Calculated properties

Task: estimate the r²SCAN+U result for the (10-11) surface of NiAs2O6 (P-31m) (ending in O over O and As).
Answer: on-site magnetic moment μ of the outermost Ni atoms 1.72 μB

Task: estimate the r²SCAN+rVV10 with HSE06 band edges result for the point defect Pbᵢ in orthorhombic PbO (remark: further charges may be stable).
Answer: unpaired electron count at charge +4 0.00, unpaired electron count at charge +3 1, unpaired electron count at charge +2 0.00, unpaired electron count at charge +1 1 and unpaired electron count at charge 0 0.00

Q: What does r2SCAN meta-GGA give for a (101̄0)-oriented Sm₂Mn₁₂P₇ surface (P6̄) (MnP termination above Mn)?
A: The vacuum work function is 3.7 eV.

Q: What does r²SCAN+rVV10 with HSE06 band edges give for Al vacancy in defect chalcopyrite CdAl2Te4 (I-4) (site 2b at 0 0 0.5, in the growth that favours it most) (remark: further charges may be stable)?
A: The defect formation energy of the -3 charge state for E_F at the valence band edge is 5.90 eV.

Q: What does r2SCAN meta-GGA give for the (120) surface of Ge7Si9 (P1) (ending in Ge3Si5 over Ge4Si4, from the bulk band edges)?
A: The valence band maximum below the vacuum level is 4.9 eV.

Q: What does r²SCAN with HSE06 band edges give for interstitial H in Sc2S3 (P-1) (in the growth that favours it most)?
A: The formation energy (E_F = E_g/2) is 1.06 eV.

Q: What does r2SCAN meta-GGA give for Li₂DyZrF₈ (I4̄)?
A: The V/N is 12 Å3/atom.

Q: What does r²SCAN with HSE06 band edges give for the point defect V_Pd in MgPdPt₂O₆ (Cmmm) (in equilibrium with the host's decomposition products)?
A: The formation energy (E_F = E_g/2) is 2.28 eV.

Task: estimate the r²SCAN+rVV10 with HSE06 band edges result for Mg on La's site in La3CuSnSe7 (P63) (in the growth that favours it most) (remark: further charges may be stable).
Answer: formation energy (E_F = E_g/2) 0.89 eV

Task: estimate the r2SCAN meta-GGA result for a dilute Cu solute in Y4C5 (Pbam) (remark: it replaces C).
Answer: solution energy at the solubility limit 1.79 eV and solute misfit volume 2.2 Å³ per solute atom

Task: estimate the r2SCAN meta-GGA result for a (011)-oriented TaNb₁₁ surface (Immm) (Nb termination above Nb, Nb, Nb, Nb, Nb and Ta and, on the other side, Nb termination above Nb, Nb, Nb, Nb and Ta).
Answer: averaged surface energy E_surf 2.55 J m⁻² and average isotropic surface stress (positive = tensile) 1.7 N/m

Task: estimate the r2SCAN meta-GGA result for the point defect V_Ga⁰ in ordered Ga₁.₅Al₀.₅O₃ (R3̄) (Ga-rich chemical potential, lattice site 6c, frac. coords. [0, 0, 0.18]).
Answer: ΔE_f 9.8 eV

Q: What does r2SCAN meta-GGA give for a (010)-oriented MgSiP₂ surface (Pna2₁) (P termination above MgSi)?
A: The outward displacement of the outermost P atoms relative to the slab centre is 0.19 angstrom.

Task: estimate the r²SCAN+rVV10 result for a random solid solution of ZnGe₀.₆₂₅Sn₀.₃₇₅As₂ (I4̄2d).
Answer: V/N 23 Å3/atom

Task: estimate the r²SCAN+rVV10 result for a (100)-oriented Cs₂ZnBr₄ surface (Pnma) (Cs termination above 2 Br, Br, Zn and Cs, from the bulk band edges).
Answer: valence band maximum below the vacuum level 6.6 eV

Task: estimate the r²SCAN+rVV10 result for a random solid solution of PdSe₁.₅S₀.₅ (Pbca).
Answer: mean separation between nearest-neighbor palladium and sulfur atoms 2.35 angstrom, mean separation between nearest-neighbor palladium and selenium atoms 2.45 angstrom, average first-neighbour S–S interatomic distance 2.11 angstrom, mean separation between nearest-neighbor sulfur and selenium atoms 2.25 angstrom and average first-neighbour Se–Se interatomic distance 2.38 angstrom